{"compound": "tetragonal Y₄AgZn₃", "space_group": "P4/mmm", "method": "r²SCAN", "ΔEf [eV/atom]": -0.37}
{"compound": "monoclinic LiPa₈S₁₇", "space_group": "C2/m", "method": "r²SCAN", "ΔEf [eV/atom]": -1.90}
{"compound": "In7Cl9", "space_group": "Pa-3", "method": "r2SCAN+rVV10", "ΔEf [eV/atom]": -1.14}
{"compound": "monoclinic Ra₃Si₄P₆", "space_group": "P2₁/m", "method": "r2SCAN+rVV10", "ΔEf [eV/atom]": -0.76}